DFT results

r²SCAN gives the Be$_{6}$BN$_{4}$(11$\bar{2}$0) surface [R3m, no. 160] a surface energy per unit area of 1.78 J m⁻². r²SCAN+rVV10 gives Li$_{3}$SbSe$_{4}$ [Pna2$_{1}$, no. 33] a magnetic moment per atom of 0.00 μB per atom.